Simulation summary

FeMg₂SrH₈ (P3̄m1, #164), hole-type charge carriers by r²SCAN+SOC (remark: The holes are so heavy that they may hop rather than move in bands, which the calculation assumes) => maximum power factor divided by relaxation time at 300 K 15 ×10¹⁰ W/(m K² s), maximum power factor divided by relaxation time at 600 K 19 ×10¹⁰ W/(m K² s), maximum power factor divided by relaxation time at 900 K 20 ×10¹⁰ W/(m K² s)